Calculated properties

Compound; Symmetry; Case; Functional; DOS near EF (about ±0.2 eV) [states/eV per atom]
IrNiSi₂; -; film with its surfaces parallel to the (010) planes, with a thickness of about 12 Å, orientation given in the ordered crystal's own axes; RPBE; 0.354
cubic PdAsSe(1 1 0); P2₁3, #198; slab thickness = 8.6 Å; r²SCAN; 0.406